First-principles data

We ran LDA on r2SCAN+rVV10 geometries on a short-circuited Mo(110)/Hf<sub>0.5</sub>Zr<sub>0.5</sub>O<sub>2</sub>(001)/Mo(110) capacitor with a polar Pca2_1 film (8 cation layers thick, ordered alloy, bcc Mo strained to match the film, abrupt interfaces, single domain, polarization relative to cubic fluorite, 1/2 extra O per outermost cation at the top interface, P pointing toward that interface) (remark: not checked against measurements) and found that its out-of-plane electric field in the film (negative if it opposes the polarization) is -0.4 MV/cm.
We ran LDA on r2SCAN+rVV10 geometries on a shorted capacitor of tetragonal (P4mm) PbTiO3 (001) between Pt(001) electrodes (13 cation planes thick, ending in PbO, fcc Pt strained to fit the film, abrupt single-domain model) (remark: not checked against measurements) and found that its out-of-plane electric field in the film (negative if it opposes the polarization) is -1.4 MV/cm.
We ran LDA on r2SCAN+rVV10 geometries on a shorted capacitor of polar (Pca21) Hf0.5Zr0.5O2 (001) on W(110) and under Mo(110) (8 cation planes thick, ordered alloy, bcc W and bcc Mo strained to fit the film, abrupt single-domain model, polarization counted from cubic fluorite, polarized toward the top interface) (remark: not checked against measurements) and found that its out-of-plane electric field in the film (negative if it opposes the polarization) is -0.7 MV/cm.
When a short-circuited Au(111)/Hf<sub>0.5</sub>Zr<sub>0.5</sub>O<sub>2</sub>(001)/Au(111) capacitor with a polar Pca2_1 film (film thickness 8 cation planes, chemically ordered alloy, face-centered cubic gold strained in-plane to match the film, atomically sharp interfaces, single-domain state, P measured from cubic fluorite) is calculated with r2SCAN+rVV10 (remark: not checked against measurements; an electrode reconstructed), the out-of-plane electric field in the film (negative if it opposes the polarization) is -0.1 MV/cm.
When a short-circuited W(110)/Hf<sub>0.5</sub>Zr<sub>0.5</sub>O<sub>2</sub>(001)/W(110) capacitor with a polar Pca2_1 film (8 cation planes thick, ordered alloy, bcc W strained to fit the film, abrupt single-domain model, polarization counted from cubic fluorite, with 1/2 O removed for each outermost cation at its top interface, polarized toward the top interface) is calculated with RPBE on r2SCAN+rVV10 geometries (remark: not checked against measurements), the out-of-plane electric field in the film (negative if it opposes the polarization) is -2.5 MV/cm.
When tetragonal-phase (P4mm) BaTiO<sub>3</sub>(001) with RuO<sub>2</sub>-terminated SrRuO<sub>3</sub>(001) top and bottom contacts shorted together (17 cation planes thick, ending in BaO, cubic perovskite SrRuO3 strained to fit the film, abrupt single-domain model, with Ca in place of all the outermost cations at its top interface, polarized toward the top interface) is calculated with PBEsol on r2SCAN+rVV10 geometries (remark: not checked against measurements; sensitive to spin; a band edge may be pinned at the Fermi level), the out-of-plane electric field in the film (negative if it opposes the polarization) is -2.0 MV/cm.
When a shorted capacitor of polar (Pca21) Hf0.5Zr0.5O2 (001) between Ti-ended TiN(111) electrodes (8 cation planes thick, ordered alloy, rock-salt TiN strained to fit the film, abrupt single-domain model, polarization counted from cubic fluorite, with 1 O added for each outermost cation at its top interface, polarized away from the top interface) is calculated with r2SCAN+rVV10 (remark: not checked against measurements; the film became distorted at an interface), the out-of-plane electric field in the film (negative if it opposes the polarization) is -5.7 MV/cm.
When a polar Pca2_1 ZrO<sub>2</sub>(001) slab between the N faces of two MoN(0001) electrodes shorted together (8 cation layers, mismatch taken up by straining the NiAs-type MoN, abrupt interfaces, no domain walls, P = 0 taken at cubic fluorite) is calculated with RPBE on r2SCAN+rVV10 geometries (remark: not checked against measurements; the electrode is strained by up to 7.6%; an electrode reconstructed), the out-of-plane electric field in the film (negative if it opposes the polarization) is 7.8 MV/cm.